Calculated properties

Compound	Space group	Case	Method	max(αa, αb, αc) − min(αa, αb, αc) for 300–1600 K (MD, DFT-corrected potential) [ppm/K]
orthorhombic C2CaRu2	Fddd, orthorhombic	temperature: 1600	PET-MAD corrected by r2SCAN	11.4